Simulation summary

r2SCAN with HSE06 band edges run on orthorhombic LiNb₃O₈ (Cmcm), O-site N, Wyckoff 4c, x = 0, y = 0.79, z = 0.25 finished: (+/0) thermodynamic transition level above the valence band edge = 1.08 eV, (+/0) thermodynamic transition level below the conduction band edge = 3.07 eV, (0/−) thermodynamic transition level above the valence band edge = 1.56 eV, (0/−) thermodynamic transition level below the conduction band edge = 2.59 eV
HSE06 run on (101) tetragonal NaAlH₄ surface (I4₁/a), H termination above H, Al and H, from the bulk band edges finished: ionization potential = 8.2 eV